DFT results

1. SrBaNI (No. 186): PET-OMAD-S (machine-learned potential) formation enthalpy -1.19 eV/atom
2. CdAlSbTe (No. 160): mBEEF formation enthalpy -0.40 eV/atom